Calculated properties

Q: What does r²SCAN give for CaCu₂P₂ [I4/mmm]?
A: The volume is 15.5 Å³/atom.

Q: What does GGA-PBEsol give for TiTaGe₂ [Pmm2]?
A: The volume is 16.1 Å³/atom.